Computed values

formula  system  method  remark  BE(Mo 3d5/2) relative to the Fermi edge with single-line experimental calibration [eV]  molybdenum 3d5/2 core-electron binding energy shift (ΔCEBE) from the same level in the substrate [eV]
clean Mo(110)  surface Mo atom (bonded to 10 Mo, and to S of the adsorbate; level with the adsorbate-free surface's top heavy atom; one of 2 alike) beside reacted SO2 (split into 2 × O (on Mo) and S (on Mo)), adsorbed at an areal density of 0.89/nm²  RPBE ΔSCF on r²SCAN+rVV10 geometries  other products may be lower  227.80  -0.10